TiSi [Pnma, orthorhombic], Ni in solid solution, rich limits set by the pure elements or spontaneous vacancies, ignoring other compounds
functional: RPBE on r2SCAN geometries
remark: the same calculation in r2SCAN missed its lab check; this route is in doubt
equilibrium Ea for Si-vacancy-assisted diffusion from the ground-state site, Ti-rich: 3.63 eV
equilibrium activation energy for diffusion by the Si vacancy mechanism, relative to its most stable site (Si-rich limit): 5.18 eV

RhSi [Pnma, orthorhombic], Ga in solid solution, rich limits set by the pure elements or spontaneous vacancies, ignoring other compounds
functional: PBEsol on r2SCAN geometries
remark: the same calculation in r2SCAN missed its lab check
equilibrium Ea for Si-vacancy-assisted diffusion from the ground-state site, Rh-rich: 2.36 eV
equilibrium activation energy for diffusion by the Si vacancy mechanism, relative to its most stable site (Si-rich limit): 4.25 eV